{"compound": "Zn2MgK2Se4", "space_group": "C2/m, no. 12", "method": "r2SCAN+rVV10", "root-mean-square displacement of K along one axis at 0 K [Å]": 0.065, "root-mean-square displacement of Mg along one axis at 0 K [Å]": 0.071, "root-mean-square displacement of Zn along one axis at 0 K [Å]": 0.050, "root-mean-square displacement of Se along one axis at 0 K [Å]": 0.046}
{"compound": "CuAgPO4", "space_group": "I-4, no. 82", "method": "r2SCAN", "root-mean-square displacement of Ag along one axis at 0 K [Å]": 0.045, "root-mean-square displacement of Cu along one axis at 0 K [Å]": 0.046, "root-mean-square displacement of P along one axis at 0 K [Å]": 0.042, "root-mean-square displacement of O along one axis at 0 K [Å]": 0.061}
{"compound": "Pd3P2S8", "space_group": "P-3m1, no. 164", "method": "r2SCAN+rVV10", "root-mean-square displacement of Pd along one axis at 0 K [Å]": 0.041, "root-mean-square displacement of P along one axis at 0 K [Å]": 0.049, "root-mean-square displacement of S along one axis at 0 K [Å]": 0.056}
{"compound": "UCd2O5", "space_group": "C2/c, no. 15", "method": "r2SCAN", "root-mean-square displacement of Cd along one axis at 0 K [Å]": 0.042, "root-mean-square displacement of U along one axis at 0 K [Å]": 0.028, "root-mean-square displacement of O along one axis at 0 K [Å]": 0.064}
{"compound": "AlPS4", "space_group": "I222, no. 23", "method": "r2SCAN+rVV10", "root-mean-square displacement of Al along one axis at 0 K [Å]": 0.061, "root-mean-square displacement of P along one axis at 0 K [Å]": 0.052, "root-mean-square displacement of S along one axis at 0 K [Å]": 0.064}
{"compound": "La3NS3", "space_group": "Pnma, no. 62", "method": "r2SCAN", "root-mean-square displacement of La along one axis at 0 K [Å]": 0.036, "root-mean-square displacement of N along one axis at 0 K [Å]": 0.059, "root-mean-square displacement of S along one axis at 0 K [Å]": 0.054}
{"compound": "FeK2P2O7", "space_group": "P-421m, no. 113", "method": "r2SCAN+U", "root-mean-square displacement of K along one axis at 0 K [Å]": 0.061, "root-mean-square displacement of Fe along one axis at 0 K [Å]": 0.048, "root-mean-square displacement of P along one axis at 0 K [Å]": 0.045, "root-mean-square displacement of O along one axis at 0 K [Å]": 0.065}
{"compound": "InNiAg2F8", "space_group": "P2/m, no. 10", "method": "r2SCAN+U", "root-mean-square displacement of Ag along one axis at 0 K [Å]": 0.044, "root-mean-square displacement of Ni along one axis at 0 K [Å]": 0.044, "root-mean-square displacement of In along one axis at 0 K [Å]": 0.039, "root-mean-square displacement of F along one axis at 0 K [Å]": 0.072}
{"compound": "TiAuIn", "space_group": "F-43m", "method": "r2SCAN", "root-mean-square displacement of Ti along one axis at 0 K [Å]": 0.043, "root-mean-square displacement of Au along one axis at 0 K [Å]": 0.031, "root-mean-square displacement of In along one axis at 0 K [Å]": 0.036}
{"compound": "ordered BeSn0.5Ge0.5P2", "space_group": "I-4, no. 82", "method": "r2SCAN", "root-mean-square displacement of Be along one axis at 0 K [Å]": 0.067, "root-mean-square displacement of Sn along one axis at 0 K [Å]": 0.036, "root-mean-square displacement of Ge along one axis at 0 K [Å]": 0.039, "root-mean-square displacement of P along one axis at 0 K [Å]": 0.047}
{"compound": "Fe15Mn", "space_group": "Pm-3m, no. 221", "method": "r2SCAN", "root-mean-square displacement of Mn along one axis at 0 K [Å]": 0.041, "root-mean-square displacement of Fe along one axis at 0 K [Å]": 0.039}
{"compound": "BeZnGe2N4", "space_group": "I-4, no. 82", "method": "r2SCAN", "root-mean-square displacement of Zn along one axis at 0 K [Å]": 0.038, "root-mean-square displacement of Be along one axis at 0 K [Å]": 0.060, "root-mean-square displacement of Ge along one axis at 0 K [Å]": 0.032, "root-mean-square displacement of N along one axis at 0 K [Å]": 0.048}